According to SevenNet-l3i5 (machine-learned potential), orthorhombic MgCuP (Pnma) (+2% biaxial strain in the (100) plane) has an E_strain of 6.116 meV/atom and an average in-plane stress (tensile positive) of 3.174 GPa.

According to PET-OMat-S (machine-learned potential), monoclinic GeSi₂O₆ (C2) (+4.5% shear strain between [010] and [100]) has an E_strain of 2.623 meV/atom and a shear stress of 1.388 GPa.

At the MACE-MPA-0 (machine-learned potential) level, trigonal MgCd₂S₂Se (P3m1) (-2.4% biaxial strain in the (11-20) plane, other dimensions held) shows an E_strain of 10.60 meV/atom and an average in-plane stress (tensile positive) of -2.800 GPa.

According to PET-OMat-S (machine-learned potential), chalcopyrite CuGaSe2 (I-42d) (+0.75% biaxial strain in the (001) plane) has an E_strain of 0.578 meV/atom and an average in-plane stress (tensile positive) of 0.547 GPa.

At the MACE-MPA-0 (machine-learned potential) level, rhombohedral Co₂Ni₃Si₁₀ (R-3m) (-0.8% biaxial strain in the (0001) plane) shows an E_strain of 1.640 meV/atom and an average in-plane stress (tensile positive) of -2.496 GPa.

According to PET-OMat-S (machine-learned potential), KCrO2 (C2/m) (+2% biaxial strain in the (100) plane, other dimensions held) has an E_strain of 7.733 meV/atom and an average in-plane stress (tensile positive) of 4.663 GPa.

According to PET-OMat-S (machine-learned potential), a nanosheet of Hf₂TiSe₆ (+2% uniaxial strain along a shortest lattice vector) has an E_strain of 2.989 meV/atom and a uniaxial stress (tension positive) of 1.199 N/m.

At the EAM (force field) level, rhombohedral Co₂Ni₃Cu₂ (R3m) (-1% biaxial strain in the (0001) plane) shows an E_strain of 2.506 meV/atom and an average in-plane stress (tensile positive) of -3.667 GPa.